First-principles data

Task: estimate the DFT-LDA result for WMoN₂ (tungsten molybdenum nitride) (P3m1).
Answer: D(E) averaged from about 0.4 eV below to about 0.4 eV above EF 0.368 states/eV per atom

Task: estimate the r2SCAN meta-GGA result for neutral Fe_Pd in intermetallic Fe₄CoPdNi₂ (Amm2) (supercell of 32 atoms).
Answer: D(E) averaged from about 0.4 eV below to about 0.4 eV above EF 0.754 states/eV per atom, spin polarization near EF -65.62 %, net magnetic moment of the simulation cell (spin only) 62.57 Bohr magnetons and max. atomic spin moment ms 3.049 Bohr magnetons

Q: What does GGA-PBEsol give for a neutral Mg-on-Sc antisite in B2 MgSc (Pm-3m) (32-atom cell)?
A: The D(E) averaged from about 0.4 eV below to about 0.4 eV above EF is 1.073 states/eV per atom.

Q: What does AM05 give for PdCo₃GeSi₃ (R3)?
A: The D(E) averaged from about 0.4 eV below to about 0.4 eV above EF is 0.372 states/eV per atom.

Task: estimate the r2SCAN meta-GGA result for Nb_Mo (site 2 of 2) in W₄Mo₃N₇ (tungsten molybdenum nitride) (P6̄m2) (with 11.1% niobium).
Answer: D(E) averaged from about 0.4 eV below to about 0.4 eV above EF 0.520 states/eV per atom

Q: What does r2SCAN meta-GGA give for Ga_Al (next to 6 Al and 6 V) in TiV₃Al₂C₂ (titanium vanadium aluminum carbide) (P3m1) (substitution level 1/8)?
A: The D(E) averaged from about 0.4 eV below to about 0.4 eV above EF is 0.489 states/eV per atom.

Task: estimate the GGA-PBE result for B substituting for Ge in Si4GeC3 (P-43m) (1 in 4).
Answer: D(E) averaged from about 0.4 eV below to about 0.4 eV above EF 0.176 states/eV per atom

Task: estimate the LAK result for Hf_Zr in Zr₂TiN₃ (zirconium titanium nitride) (I4/mmm) (substitution level 1/10).
Answer: D(E) averaged from about 0.4 eV below to about 0.4 eV above EF 0.380 states/eV per atom

Task: estimate the PBEsol+D3(BJ) result for N substituting for O in CuO (P42/mmc) (1 in 16).
Answer: D(E) averaged from about 0.4 eV below to about 0.4 eV above EF 0.519 states/eV per atom

Q: What does r2SCAN+rVV10 give for Ti_Sc in Sc₂BC₂ (I4/mmm) (substitution level 1/10)?
A: The D(E) averaged from about 0.4 eV below to about 0.4 eV above EF is 0.328 states/eV per atom.

Q: What does GGA-PBE give for neutral Va_In in intermetallic Pd₃AuInSn (P3m1) (supercell of 36 atoms)?
A: The D(E) averaged from about 0.4 eV below to about 0.4 eV above EF is 0.439 states/eV per atom.

Task: estimate the r2SCAN meta-GGA result for TiTaNb₄N₆ (titanium tantalum niobium nitride) (P3m1).
Answer: D(E) averaged from about 0.4 eV below to about 0.4 eV above EF 0.264 states/eV per atom

Task: estimate the GGA-PBEsol result for neutral Bᵢ in Nb₃C₂I (P3̄m1) (supercell of 24 atoms).
Answer: D(E) averaged from about 0.4 eV below to about 0.4 eV above EF 0.419 states/eV per atom

Q: What does GGA-PBE give for Pd substituting for Ni in L10 CuNi (P4/mmm) (1 in 16) (remark: doubtful)?
A: The D(E) averaged from about 0.4 eV below to about 0.4 eV above EF is 1.087 states/eV per atom.

Task: estimate the GGA-PBEsol result for Ir₂Sr₆LiNaO₁₂ (R32).
Answer: D(E) averaged from about 0.4 eV below to about 0.4 eV above EF 0.381 states/eV per atom, spin polarization near EF -56.32 %, max. atomic spin moment ms 0.804 Bohr magnetons and mixing enthalpy with respect to R3̄c LiSr₃IrO₆ and R3̄c NaSr₃IrO₆ 1.694 meV per atom

Task: estimate the r2SCAN meta-GGA result for neutral Va_Se (next to 1 Ta and 2 W) in a sheet of TaWSe₄ (tantalum tungsten selenide) (supercell of 36 atoms).
Answer: D(E) averaged from about 0.4 eV below to about 0.4 eV above EF 0.382 states/eV per atom